With DFT-PBEsol, we obtain for KBiHf<sub>2</sub>O<sub>6</sub> (P4/mmm, #123) an electron effective mass m* of 0.43 mₑ.
With AM05, we obtain for Co<sub>2</sub>RuPdSi<sub>8</sub> (Pmm2, #25) a calculated bandgap of 0.00 eV.
Calculations on TiCoGe<sub>2</sub> (Pmn2<sub>1</sub>, #31) with SCAN yield a calculated bandgap of 0.00 eV.
Calculations on Nb3WO8 (Cmmm) with DFT (r2SCAN) yield a distance from O to its farthest first-shell neighbor of 2.107 Å.
Calculations on Y<sub>2</sub>ScInN<sub>4</sub> (C2/m, #12) (under uniaxial strain of +1.2% in the [001] direction) with DFT-PBEsol yield an atomic volume of 13.2 Å3/atom.
With DFT-PBE, we obtain for MnS (Cmc2<sub>1</sub>, #36) (remark: doubtful) an electron effective mass m* of 1.31 mₑ.
Calculations on VSnS<sub>4</sub> (P2/m, #10) with DFT (r2SCAN) (remark: not the ground state) yield a DOS near E<sub>F</sub> (about ±0.4 eV) of 0.410 states/eV per atom and a highest spin magnetic moment among all atomic sites of 1.070 μ_B.
With SevenNet-l3i5 (machine-learned potential), we obtain for LiLaSn<sub>2</sub>O<sub>6</sub> (I-42m, #121) a formation energy from the elements of -2.06 eV atom⁻¹.